Simulation summary

Calculations on the reaction Ir(C2H4)2(Cp)* → Ir(C2H4)(Cp)* + C2H4* on Ir(111) precovered with 5.6 CO per nm² (in-plane cell area 1.61 nm²) with rev-vdW-DF2 (remark: DFT didn't follow the whole path) yield an Ir–C distance in the transition state, breaking bond of 3.18 Å, a magnitude of the TS imaginary frequency with the slab atoms held fixed of 56 cm-1, a transition-state net Bader charge of the adsorbate of 0.42 e and a ZPE(TS) − ZPE(reactant state) of -0.04 eV.